Crystal; System; Functional; Remark; Result
Ru(C2H5)(ads) → Ru(CH3CH)(ads) + H(ads) on the Ru(10-11) surface; -; rev-vdW-DF2; this method missed its lab check; activation barrier from the adsorbed reactant 0.60 eV
the reaction vtms* → Si(CH3)2(CHCH2)* + CH3* on Al-terminated θ-CuAl2(001); vtms: vinyltrimethylsilane, SiC5H12; RPBE//rev-vdW-DF2; -; "activation barrier from the adsorbed reactant 1.74 eV; energy of the transition state relative to the gas-phase reactant 1.20 eV"